DFT results

ZnSiN2 [P3m1], +2% uniaxial strain along [0001] by PET-MAD-S 1.6 (machine-learned potential) => ΔE vs. the undeformed cell 4.829 meV per atom, stress along the uniaxial loading direction (positive for tension) 7.235 GPa
ZrO₂ [P4₂/nmc, no. 137], +1.5% shear deformation between [001] and [100] by PBE => mean distance to the closest neighbouring atom 2.077 Å, min. Zr–1NN distance 2.075 Å, maximum first-shell bond length around zirconium 2.083 Å
Lu₂GaAlO₆ [R3, no. 146] by SevenNet-0+D3(BJ) (machine-learned potential) => formation enthalpy -3.06 eV atom⁻¹
Cd2SeS [P-4m2], +1.5% biaxial strain in the (001) plane by PBE (remark: without LO-TO splitting) => top zone-centre optical mode 232 cm^-1